Computed values

diamond (C), substitutional O next to substitutional Mg, charge -1, spin 1/2, about Cs symmetry, nucleus: C with 3 C at 1.48 to 1.50 Å and 1 Mg at 2.55 Å, with the most spin
functional: r²SCAN on HSE06 geometries
net spin on the atom (in its Voronoi cell): 0.660 electrons

Al(111) surface, no adsorbates or surface termination groups, reaction Cl* + H* → HCl (ligand's removal by adsorbed hydrogen; following HCl → Cl* + H*), 1.10 nm² slab cell
functional: r²SCAN+rVV10
zero-point correction to the activation barrier: -0.07 eV
zero-point correction to the reaction energy (to the separated products): 0.03 eV

monoclinic HfO2, Ta-on-Hf substitution next to an In-on-Hf substitution, spin-1/2 center with charge -1 and roughly C1 symmetry
functional: PBEsol on HSE06 geometries
net spin on all the Hf atoms: 0.15 electrons
net spin on all the In atoms: 0.01 electrons
net spin on all the O atoms: 0.29 electrons
net spin on all the Ta atoms: 0.56 electrons

[Ru(C2O4)(OH)(H2O)3]⁻ anion in water, octahedral, singlet, ligand bound by 2 carboxyl O; ligand, in any protonation state: oxalate
functional: ωB97M-V/SMD//B3LYP-D4 with 12 explicit outer waters
total intrinsic atomic orbital charge on the outer waters: -0.28 e

F-doped silicon oxide (SiOF) with 7 at.% F (amorphous Si36F8O68 model), reaction Si-F + H2S → Si-SH + HF of one molecule with one Si-F bond, at one 1.58 Å bond picked as typical, with the attacked Si bonded to F at 1.58, O at 1.61, O at 1.61 and O at 1.61 Å, and the leaving F to 1 Si, at the transition state
functional: r²SCAN+rVV10
remark: the glass is a bond-switching model
imaginary wavenumber with the rest of the glass held still: 660 cm-1
distance from the attacked Si to the leaving F: 1.99 Å
distance from the attacked Si to the molecule's S: 2.23 Å
distance from the molecule's S to the transferred H: 1.50 Å
distance from the leaving F to the transferred H: 1.31 Å

alpha-Al2O3, La-on-Al substitution next to a La-on-Al substitution, most stable geometry for each charge state
functional: HSE06
remark: not checked against measurements
relaxation volume (charge -1, Fermi level at the valence band top): 38.6 Å³
relaxation volume (charge -1, Fermi level at the conduction band bottom): 30.4 Å³

monoclinic Ga2O3, K-on-Ga substitution, on Ga bonded to 6 O at 2.00 Å on average, magnetization 0 μB per cell at charge 0 and 1 μB per cell at charge -1
functional: HISS
remark: a lower electronic state was found; one charge is never the lowest (negative U); one vibration describes it poorly; the host also self-traps holes; from an extrapolated curve; such barriers missed their lab check, and real ones can be far lower
Marcus capture barrier (hole capture at charge -1): 0.25 eV

adsorbate-free W (110) facet, Al atom (bonded to O and 2 C, and to 2 W of the surface) of intact adsorbed AlMe2(OiPr), adsorbate coverage of 0.88 per nm²
functional: PBEsol ΔSCF on r²SCAN+rVV10 geometries
remark: its lab check passed, but had no case like this; its calibration, in a metal, may not carry over; at best metastable, as a reacted form is lower
core-level Al 2p3/2 binding energy (from the Fermi level, calibrated to one measured line): 72.71 eV

non-crystalline Ga-Zn oxide of metal composition Ga:Zn = 2:1, Ga atom (bonded to 4 O; 2.51 Å from the defect) at interstitial H (charge -1; as a hydroxyl; nearest metals Ga at 2.5 Å, Zn at 2.5 Å, Ga at 2.5 Å, Ga at 2.7 Å and Ga at 2.8 Å)
functional: r2SCAN
remark: not checked against measurements; a learned potential made the glass; metals trap two of the electrons; without the cell's charged background, about 0.2 eV higher per unit of positive charge; with the core hole its sign may differ
initial-state Ga 1s binding-energy shift (relative to its element's mean in the defect-free film): -0.01 eV
initial-state Ga 1s binding-energy shift (relative to the same atom without the defect): 0.09 eV

α-cristobalite SiO2(101) with 4.9 single silanols per nm², reaction O-Si(OEt)3* + H2O → O-Si(OH)(OEt)2* + EtOH (co-reactant's ligand exchange; following O-H* + Si(OEt)4 → O-Si(OEt)3* + EtOH; the grafted Si is bonded to one O of the surface), 1.63 nm² cell
functional: transition-state theory on r²SCAN+rVV10
remark: this method missed its lab check on barriers; a higher saddle may lie on the way
log10 of the rate constant of crossing the barrier in s⁻¹ (from the adsorbed state, 300 °C): 1.6
log10 of the rate constant of crossing the barrier in s⁻¹ (from the adsorbed state, 400 °C): 3.0

4H-SiC, La-on-C substitution, 4H, C(h) site, q = +3, La off-center, no phonon–carrier scattering, orientational average
functional: r²SCAN + T-matrix and Boltzmann transport
remark: this method missed its lab check on dopants that give free carriers; the defect's scattering is probably a little low; rough, as it's largely extrapolated to long waves
lattice thermal conductivity at 300 K (1e21 defects/cm³): 30.7 W/(m K)

Cu in Fm-3m, No. 225, brittle cleavage along a (111) sheet of In solutes occupying Cu lattice sites, 9.04 In atoms/nm² (1 per 2 primitive surface cells), charge-neutral supercell, cleaved between atomic layers 2.06 Å apart
functional: r2SCAN
rigid separation energy (at a rigid opening of 0.25 Å): 0.164 J/m²
rigid separation energy (at a rigid opening of 0.45 Å): 0.405 J/m²
rigid separation energy (at a rigid opening of 0.65 Å): 0.656 J/m²
rigid separation energy (at a rigid opening of 0.9 Å): 0.939 J/m²
rigid separation energy (at a rigid opening of 1.4 Å): 1.343 J/m²
rigid separation energy (at a rigid opening of 2.2 Å): 1.625 J/m²

reactant complex (RC) for RhCl3 + CH3CH(CH3)OH → Rh(CH3CH(CH3)O)Cl2 + HCl (protolysis, gas phase), calculated as a singlet
functional: PBE0-D3(BJ)//ωB97X-D3(BJ)
remark: not checked against measurements; a ground state's spin is unsure
enthalpy at 298 K relative to the separated reactants: -109.0 kJ/mol

short-circuited CoSi2(001)/Hf0.5Zr0.5O2(001)/CoSi2(001) capacitor with a ferroelectric Pca2_1 film and Si-terminated electrodes, 8 cation planes thick, ordered alloy, fluorite-type CoSi2 strained to fit the film, abrupt single-domain model, polarization counted from cubic fluorite, with 1 O added for each outermost cation at its top interface, polarized away from the top interface
functional: HSE06 band edges on the r²SCAN+rVV10 line-up
remark: this method missed its lab check; the electrode is strained by up to 5.1%
electron barrier (interface that the polarization points away from): 1.83 eV
electron barrier (interface that the polarization points toward): 1.92 eV
hole barrier (interface that the polarization points away from): 3.91 eV
hole barrier (interface that the polarization points toward): 3.83 eV

non-crystalline Ga-Zn oxide of metal composition Ga:Zn = 1:2, Zn atom (bonded to 4 O at 1.97 to 2.06 Å), undefected host, quenched structure no. 3
functional: LAK on r²SCAN geometries
remark: such values missed their lab check; a learned potential made the glass
quadrupole coupling C_Q of ⁶⁷Zn: 17.5 MHz

zinc-blende GaAs, Hf-on-Ga substitution, charge 0, spin 1/2, about D2 symmetry, nucleus: Ga with 4 As at 2.44 to 2.46 Å, 4.07 Å from the atom with the most spin, mean of 4 alike
functional: DD-PBE0 on HSE06 geometries
net spin on the atom (in its Voronoi cell): 0.021 electrons

aqueous conversion of [Ti(NH3)(OH)4(H2O)] (distorted octahedral, singlet) to [TiO(NH3)(OH)2] (tetrahedral, singlet), water in the balanced reaction taken as liquid
functional: ωB97M-V/SMD//B3LYP-D4 with no outer waters
remark: not checked against measurements
standard Gibbs energy change at 25 °C: 2.5 kJ/mol

AlNi in Pm-3m, No. 221, zinc atoms randomly occupying aluminum lattice sites, defect-to-lattice-site ratio 11.8:100, corresponding to 24% of the aluminum positions
functional: PBEsol
root-mean-square displacement of the atoms from their lattice sites: 0.02 Å
largest principal strain against the perfect crystal at equal volume (in any cell, uncertain by up to 2 points): 0.2 %

fluorite CaF2, Cu in an interstitial position, most stable configuration on the diffusion path
functional: PBEsol
remark: a rival form or path lies close; not checked against measurements
relaxation volume (charge +2, Fermi level at the valence band top): 20.1 Å³
relaxation volume (charge +2, Fermi level at the conduction band bottom): 41.8 Å³

adsorbate-free Mo (110) facet, C atom (bonded to 3 H and C; one of 4 alike) of intact adsorbed SiH2(NEt2)2, adsorbate coverage of 0.65 per nm²
functional: r²SCAN ΔSCF on r²SCAN+rVV10 geometries
remark: its lab check passed, but had no case like this; at best metastable, as a reacted form is lower
core-level C 1s binding energy (from the Fermi level, calibrated to one measured line): 284.76 eV

oxidation of the Ge–Si bond in the SiGe cluster model Ge(SiH3)2(OH)-SiH3 by H2O2 in aqueous solution, extra explicit H2O: 3, etchant: 1 mol/L, reaction type: multistep oxidation
functional: ωB97M-V/SMD//B3LYP-D4
remark: this method missed its lab check; ωB97M-V's barriers for Ge and SiGe are far above those from measured etch rates
Gibbs energy barrier at 25 °C (largest rise from the reactants or any minimum reached first): 82.1 kJ/mol
log10 of the Eyring rate per bond in s⁻¹ (25 °C, 1 mol/L of etchant): -1.6
log10 of the second-order Eyring rate constant per bond in L mol⁻¹ s⁻¹ (25 °C, dilute limit): -1.6

cleavage of Si-O in Si(CH2OH)(OH)2-OSiH3(aq) under acid hydrolysis by H3O⁺, cluster model of a low-k dielectric film or silane monolayer, 3 additional explicit H₂O, etchant at 1 mol L⁻¹, associative reaction path
functional: ωB97M-V/SMD//B3LYP-D4
remark: this method missed its lab check; probably too high, as the hydronium must stay beside the bond
electronic energy of the reactant complex relative to the separated reactants: -49.9 kJ/mol
electronic energy of the first transition state relative to the separated reactants (Si-O forms and 2 H transfers): 7.9 kJ/mol
electronic energy of the intermediate relative to the separated reactants (adduct): 6.3 kJ/mol
electronic energy of the second transition state relative to the separated reactants (Si-O breaks and H transfer): 14.9 kJ/mol
electronic energy of the product complex relative to the separated reactants: -28.2 kJ/mol

InP in F-43m, As on In's site at the P core of the 30° Shockley partial, Burgers vector 1/6⟨112⟩, line along ⟨110⟩, glide plane (111), core structure: glide set, with its core atoms paired along the line, one defect per 16.7 Å of line
functional: r2SCAN
distance from As to its nearest atom (at the core, charge 0): 2.45 Å
Löwdin charge of As (at the core, charge 0): 0.26 e
distance of its best site from the core's centre (charge 0): 1.8 Å
excess Voronoi volume of its best site in the clean core (charge 0): 9.8 %

Si dangling bond bonded to two Si atoms and one Ge atom near the SiO2/strained Si0.5Ge0.5(001) interface, Si0.5Ge0.5 at the in-plane lattice constant of Si, 0.8 Å into the Si0.5Ge0.5 from interface 2, total charge 0, reaction: Si-H + H′2 → Si-H′ + HH′
functional: HSE06
remark: one path at one site in one model; this method missed its lab check
forward barrier: 2.37 eV
reverse barrier: 2.01 eV
reaction energy (final less initial state): 0.36 eV

amorphous Ga-Zn oxide (Ga:Zn = 5:1), O atom (bonded to 2 Ga and 1 Zn; 3.18 Å from the defect) at interstitial H (charge +1; as a hydroxyl; nearest metals Ga at 2.4 Å, Ga at 2.5 Å, Ga at 2.7 Å, Ga at 3.1 Å and Ga at 3.4 Å)
functional: HSE06 on r²SCAN geometries
remark: such values missed their lab check; a learned potential made the glass; includes a lasting rearrangement of the glass
quadrupole coupling C_Q of ¹⁷O: 6.14 MHz

amorphous 1:1:2 indium-gallium-zinc oxide, O atom (neighbours Ga at 1.84 Å (which has 4 O), Zn at 1.91 Å (4 O), Zn at 1.93 Å (4 O)), defect-free quenched configuration #5, spectral broadening 1 eV, measured ZnO peak used as the energy calibration standard
functional: LAK with a full core hole on r²SCAN geometries
remark: such values missed their lab check; a learned potential made the glass
onset of the O K-edge absorption (where the cross-section reaches 0.25 Mb): 532.05 eV
centroid of the O K-edge absorption (over 528 to 548 eV): 538.53 eV
peak energy of the O K-edge absorption (the only peak): 536.4 eV

gaseous Ir(PF3), name: (trifluorophosphine)iridium
functional: binary-encounter-Bethe (BEB) theory on G0W0 levels//ωB97X-D3(BJ)
remark: not checked against measurements
peak total electron-impact ionization cross section: 13.6 Å²
electron energy at the peak of the ionization cross section: 84 eV

aqueous H2O2 + HCl oxidation of the Si–H bond of Si(OH)3-H, multi-step oxidation pathway, 3 extra explicit waters, 1 mol L⁻¹ pre-associated etchant
functional: LC-ωPBE-D3(BJ)/SMD//B3LYP-D4
remark: this method missed its lab check
Gibbs energy of the reactant complex relative to the separated reactants (25 °C): 20.1 kJ/mol
Gibbs energy of the first transition state relative to the separated reactants (Si-O forms and 2 H transfers, 25 °C): 64.6 kJ/mol
Gibbs energy of the intermediate relative to the separated reactants (adduct, 25 °C): 50.0 kJ/mol
Gibbs energy of the second transition state relative to the separated reactants (H-O forms, Si-H breaks, O-O breaks and 2 H transfers, 25 °C): 126.4 kJ/mol
Gibbs energy of the product complex relative to the separated reactants (25 °C): -444.3 kJ/mol

NaCl in Fm-3m, No. 225, pure shear stress on the (110) plane in the [1-10] direction
functional: r2SCAN
remark: past the first instability in r2SCAN
true shear stress (at 14.9% shear strain): 2.76 GPa
true shear stress (at 15.8% shear strain): 2.82 GPa
true shear stress (at 16.6% shear strain): 2.88 GPa
true shear stress (at 17.5% shear strain): 2.93 GPa
true shear stress (at 18.4% shear strain): 2.98 GPa
true shear stress (at 19.2% shear strain): 3.02 GPa

non-crystalline Ga-Zn oxide of metal composition Ga:Zn = 1:1, O atom (bonded to 2 Ga and 1 Zn; 3.39 Å from the defect) at an O vacancy (charge +2; the missing O was bonded to 2 Ga and 1 Zn; nearest metals Ga at 1.6 Å, Ga at 2.0 Å, Zn at 2.0 Å, Zn at 3.0 Å and Zn at 3.4 Å)
functional: r2SCAN
remark: such values missed their lab check; a learned potential made the glass; includes a lasting rearrangement of the glass; the sign means little, as η is near 1
quadrupole coupling C_Q of ¹⁷O: 4.33 MHz
field-gradient asymmetry η: 0.94

amorphous 2:1:3 indium-gallium-zinc oxide, Zn atom (bonded to 5 O; 3.58 Å from the defect) at interstitial H (charge -1; as a hydroxyl; nearest metals Zn at 2.4 Å, Ga at 2.5 Å, Ga at 2.5 Å, Ga at 2.6 Å and Zn at 3.3 Å)
functional: r2SCAN
remark: not checked against measurements; a learned potential made the glass; metals trap two of the electrons, and in HSE06 such forms are almost never as stable as charge +1; includes a lasting rearrangement of the glass; without the cell's charged background, about 0.2 eV higher per unit of positive charge; with the core hole its sign may differ
initial-state Zn 1s binding-energy shift (relative to its element's mean in the defect-free film): -0.39 eV
initial-state Zn 1s binding-energy shift (relative to the same atom without the defect): 0.19 eV

hydrogen interstitial defect in a-In-Sn-O, In/Sn = 9/1, EF = E_CBM, μ = ½E(H2)
functional: HISS
remark: a learned potential made the glass; the activation energy is too high, to judge by measurements on In-Ga-Zn oxides
standard deviation over samples of the lowest formation energy plus long-range migration barrier (charge +1): 0.12 eV